Computed values

| compound | space group | system | theory | result |
|---|---|---|---|---|
| PON | P4₁ | - | r²SCAN | BTE-calculated LTC along the a axis at room temperature using r2SCAN 11.67 W m-1 K-1; lattice thermal conductivity along the b axis at room temperature (BTE, r2SCAN) 11.67 W m-1 K-1; c-axis phonon thermal conductivity κ_ph at room temperature (Boltzmann transport equation, r²SCAN meta-GGA) 16.36 W m-1 K-1; r2SCAN BTE mean free path Λ_50 at 50% thermal conductivity accumulation at room temperature 15.7 nm; lattice contribution to the thermal conductivity at room temperature (directional average, single isotope per element, r2SCAN + BTE) 13.27 W m-1 K-1; 4-phonon to total scattering rate ratio for heat-carrying modes (phonon BTE, r2SCAN, 300 K) 22.0 % |
| Cs2LuGaO4 | Cc | - | r²SCAN | K_0 30 GPa |
| NF3 | Fd-3 | element: F | the Bethe-Salpeter equation for an X-ray absorption spectrum (on r2SCAN's bands) | X-ray absorption cross section at the first maximum of the fluorine K edge from the Bethe–Salpeter equation 4.83 Mb |
| Rh₂SiP₂Te | P2₁ | - | HSEsol | mean atomic volume 16.6 Å³ per atom |
| MgThSe₃ | Cmcm | - | r²SCAN | theoretical density 6.68 g cm⁻³; energy relative to competing phases 10 meV atom⁻¹; cohesive energy E_c 4.86 eV/atom |
| BiAsO3 | P21/c | - | HSE06 | mean atomic volume 16.3 Å³ per atom |
| MgZnTe₂ | P4̄m2 | - | HSE06 | computed band gap E_g 2.55 eV |
| NaLi₂Ba₄AgB₄S₁₂ | Pc | - | HSE06 | computed band gap E_g 3.52 eV |
| BeGeN₂ | Pna2₁ | - | r2SCAN+rVV10 | BTE-calculated LTC along the a axis at room temperature using r2SCAN 69.07 W m-1 K-1; lattice thermal conductivity along the b axis at room temperature (BTE, r2SCAN) 73.23 W m-1 K-1; c-axis phonon thermal conductivity κ_ph at room temperature (Boltzmann transport equation, r²SCAN meta-GGA) 72.61 W m-1 K-1; r2SCAN BTE mean free path Λ_50 at 50% thermal conductivity accumulation at room temperature 333.5 nm; lattice contribution to the thermal conductivity at room temperature (directional average, single isotope per element, r2SCAN + BTE) 84.65 W m-1 K-1; 4-phonon to total scattering rate ratio for heat-carrying modes (phonon BTE, r2SCAN, 300 K) 1.0 % |
| SrErNiH₅ | P2₁/m | - | r²SCAN | E_f -0.59 eV/atom |
| Ag₃CuZnBeSi₂Se₇S | P1 | - | r²SCAN | mean atomic volume 22.1 Å³ per atom |
| HgTaS₂ | P6̄m2 | - | r2SCAN+rVV10, with independent particles | extinction coefficient k of the film at 193 nm 1.66; index of refraction of the film at 193 nm 2.34; thickness giving an optical density (OD) of 3 at a wavelength of 193 nm 63 nm |